Calculated properties

TiGe (space group P213), on the lattice of CrGe by r2SCAN → wavenumber of the lowest-lying optical phonon at the Brillouin zone centre (negative if imaginary) 38.28 cm-1
Al5P2As3 (space group Imm2) by PET-OMat-S+D3(BJ) (machine-learned potential) → wavenumber of the lowest-lying optical phonon at the Brillouin zone centre (negative if imaginary) 76.53 cm-1, average κL at room temperature 39.78 W m-1 K-1, κl,avg (300 K, no isotope scattering) 39.78 W m-1 K-1
intermetallic YPb2 (space group Cmcm), +0.75% (100) biaxial strain by PBEsol → wavenumber of the lowest-lying optical phonon at the Brillouin zone centre (negative if imaginary) 34.45 cm-1
Fr2Tl2I3Br (space group Pm), +1% axial strain in the [001] direction by PBEsol → wavenumber of the lowest-lying optical phonon at the Brillouin zone centre (negative if imaginary) 13.88 cm-1